Simulation summary

At the r2SCAN level, germanium incorporated on the nitrogen sublattice (Ge_N) (5-fold site) in Li2CsH6N3 [Cmcm] (substituted fraction x = 1/12) shows an energy of substitution of 2.39 eV.

At the r2SCAN+D4 level, a 2D sheet of AlGaSe3 [C2/m] (layer number N = 1) shows an ionisation energy of 6.49 eV.

According to PET-OMat-S (machine-learned potential), Ag4Au3Mg2 [C2/m] has a polycrystalline shear modulus in the Voigt-Reuss-Hill approximation of 26.63 GPa, a VRH Young's modulus of 72.73 GPa, an isotropic Poisson ratio (VRH) of 0.365, a longitudinal sound velocity vl (polycrystalline) of 3.367 km/s, a transverse elastic wave velocity in the polycrystal of 1.551 km/s and an elastic Debye temperature θD of 199.1 K.

At the PBEsol+D3(BJ) level, the (100) facet of SrTe3 [P-421m] (3.9 Å slab) shows a surface energy per unit area of 0.70 J/m².